First-principles data

| compound | space group | system | method | remark | result | lab value |
|---|---|---|---|---|---|---|
| β-Ag3VO4 | - | - | r²SCAN | - | ρ_calc 6.01 g/cm³; E_hull (compound itself excluded from the hull) 37 meV per atom; E_coh 4.29 eV/atom | - |
| Ca1 Fe1 Mn2 O10 Sr3 | I4mm, tetragonal | - | PBEsol+DMFT at 600 K | - | relative change in ρ at one-tenth of the assumed scattering rate 9 %; κel (DMFT, PM phase, T = 600 K) 1.8 W/(m K); paramagnetic PF (DMFT, 600 K) 0.4 μW/(cm K²) | - |
| chalcopyrite BeSiSb2 | - | - | HSE06+D3 | - | calculated band gap 0.83 eV | - |
| As1 In1 Te1 Zn1 | R3m, rhombohedral | - | HSEsol | - | ΔHf -0.45 eV/atom | - |
| La2NiGaSn5 | Amm2 | - | r²SCAN | - | ρ_calc 7.11 g/cm³; E_hull (compound itself excluded from the hull) 49 meV per atom; E_coh 4.07 eV/atom; DOS at the Fermi level 0.39 per eV per atom | - |
| Mg2 O8 Ti3 | P6_3mc, hexagonal | - | r2SCAN+U with the gap of HSE06 | - | lower wavelength bound of a waveguide's anomalous-dispersion regime 670 nm | - |
| Mg2Ni3O8 | R-3m | temperature: 300 | r2SCAN+U | - | lattice thermal conductivity along the most conductive direction at 300 K (BTE, r2SCAN+U) 44.37 W/(m K); average lattice thermal conductivity of the isotopically pure crystal at 300 K (BTE, r2SCAN+U) 34.96 W/(m K); Γ_4ph/Γ_total of heat-carrying phonons at 300 K (r2SCAN+U, BTE) 2.9 %; Λ50 (r2SCAN+U phonon BTE, 300 K) 84.2 nm; lattice thermal conductivity along the a axis at 300 K from the Boltzmann transport equation with r2SCAN+U 44.37 W/(m K); b-axis κL at 300 K from the phonon BTE with r2SCAN+U 44.37 W/(m K) | - |
| AgReO4 | I41/a | - | r2SCAN+rVV10 | - | ΔHf -1.43 eV/atom | formation enthalpy = -736.38 kJ/mol |
| Bi12 O20 Ru1 | I23, cubic | (100) slab | r²SCAN | may be polar | surface energy 0.62 J m-2 | - |
| Cd1 Cu2 S2 Se2 Si1 | C2, monoclinic | - | r²SCAN | - | κ_lat along the a axis at 300 K from the phonon Boltzmann equation in r2SCAN 3.05 W/(m K); lattice thermal conductivity along the b axis at 300 K (BTE, r2SCAN) 3.39 W/(m K); lattice thermal conductivity along [001] at 300 K obtained by solving the BTE with r2SCAN force constants 3.51 W/(m K); phonon mean free path at which the normalized cumulative κL reaches 0.5 (BTE with r2SCAN, T = 300 K) 118.6 nm; isotope-pure κph at T = 300 K, averaged over directions (BTE, r2SCAN) 3.31 W/(m K); four-phonon scattering fraction for heat-carrying modes at 300 K from the Boltzmann transport equation with r2SCAN 15.1 % | - |
| Ge1 O6 Rb2 Te1 | Fm-3m, cubic | - | r²SCAN | - | ΔHf -1.34 eV/atom | - |
| CaFe2O4-type CaGa2O4 | - | - | HSE06, on the structure from r2SCAN, of the electrons alone, at long wavelengths | - | Δn (HSE06) 0.037; HSE06 refractive index 1.950 | CaGa2O4 (phase not stated): refractive index = 1.778 (at 589 nm, greatest principal value) |
| LiNiC3O6 | P-31m | - | r2SCAN+U | - | V/N 17.5 Å³ per atom | - |
| Li2 O6 W1 Zr1 | R3, rhombohedral | (01-15) slab | PBEsol | - | surface energy 1.23 J m-2 | - |
| Pd3AgBi | P21/m | gap: HSE06 | Meep, on PBEsol | - | mask-induced best-focus difference between two pitches 7.9 nm; image contrast of the mask's dense lines 95.7 % | - |
| Cu6TaNbTe8 | P-4m2 | - | HSE06 with independent particles | - | electronic contribution to the relative permittivity from HSE06 bands at the independent-particle level 8.91; linear absorption coefficient at a wavelength of 248 nm from HSE06 hybrid-functional bands 71.86 per μm | - |
| Hf5C4N | Immm | - | r²SCAN | - | ρ_calc 12.87 g/cm³; E_hull (compound itself excluded from the hull) -2 meV per atom; E_coh 8.06 eV/atom; DOS at the Fermi level 0.14 per eV per atom | - |
| Ga1 O5 Sc1 Sr2 | Ima2, orthorhombic | - | r²SCAN | - | net spin moment 0.00 μB/atom | - |
| Na4 O4 Ti1 | P-1, triclinic | - | HSE06 | - | low-frequency dielectric constant 6.5 | - |
| Sc4NS3 | Cmmm | spin-orbit: if heavy | r²SCAN | - | ωln 27.2 meV; intrinsic London penetration depth from r²SCAN, with any correction for spin-orbit coupling 69 nm; intrinsic coherence length ξ0 (r²SCAN, SOC-corrected where applicable) 2156 nm; λ × mean-squared phonon energy from r2SCAN (SOC correction included, if any) 343 meV² | - |
| K1 O12 P4 Sc1 | C2/c, monoclinic | - | r2SCAN+rVV10 | - | ΔHf -2.63 eV/atom | - |
| As1 Se2 | C2, monoclinic | - | r2SCAN+rVV10 | - | ρ_calc 4.86 g/cm³; E_hull (compound itself excluded from the hull) 15 meV per atom; E_coh 2.91 eV/atom | - |
| As8 Ga7 In1 | F-43m, cubic | - | r²SCAN | - | V/N 23.4 Å³ per atom | - |
| α-quartz-type GaAsO4 | - | (01-12) slab | r²SCAN | - | surface energy 0.75 J m-2 | - |
| Ca3MnN3 | Cmcm | - | r²SCAN | - | V/N 15.2 Å³ per atom | - |
| B2 Cr1 O6 Sc1 | R-3, rhombohedral | - | Boltzmann equation in r2SCAN | - | r2SCAN BTE coherent share of κ_lat at 300 K 1.28 %; mean phonon Γ/ω at 300 K (r2SCAN BTE) 0.70 % | - |
| Co1 Fe6 Si1 | P4/mmm, tetragonal | - | r2SCAN, from the optical spectrum | - | plasma frequency of the conduction electrons 5.18 eV | - |
| Cd2 Mg2 Se1 Te3 | Cm, monoclinic | temperature: 300 | r2SCAN+rVV10 | - | lattice thermal conductivity along the most conductive direction at 300 K (BTE, r2SCAN) 4.52 W/(m K); isotope-pure κph at T = 300 K, averaged over directions (BTE, r2SCAN) 4.04 W/(m K); four-phonon scattering fraction for heat-carrying modes at 300 K from the Boltzmann transport equation with r2SCAN 20.0 %; phonon mean free path at which the normalized cumulative κL reaches 0.5 (BTE with r2SCAN, T = 300 K) 108.6 nm; κ_lat along the a axis at 300 K from the phonon Boltzmann equation in r2SCAN 3.39 W/(m K); lattice thermal conductivity along the b axis at 300 K (BTE, r2SCAN) 4.52 W/(m K) | - |
| CrVO4-III | - | - | r2SCAN+U | - | elastic shear modulus 63 GPa; Young's modulus 159 GPa | - |
| Co1 Hf4 Pt1 | I422, tetragonal | - | r²SCAN | - | maximum magnetic moment on an individual atom 0.93 μB; magnetization 0.00 T; magnitude of the spin polarization at the Fermi level 0.00 %; energy change from FM to the most stable non-FM ordering -5 meV per magnetic atom | - |
| As1 S1 Si1 | P-1, triclinic | (001) slab | r2SCAN+D4 | - | surface energy 0.12 J m-2 | - |
| Cu1 La1 O1 Te1 | P4/nmm, tetragonal | - | HSE06 | - | hole Fermi surface complexity factor (HSE06) 1.2; hole mass mh along the lowest-mass direction with the HSE06 hybrid functional 0.35 m0; largest eigenvalue of the HSE06 hole effective mass tensor 1.99 m0; HSE06 minimum direct VB1–VB2 splitting near the VBM 0.31 eV; assured p-type complexity factor at the HSE06 level 1.2; assured m*_DOS,h (HSE06) 0.54 m0 | - |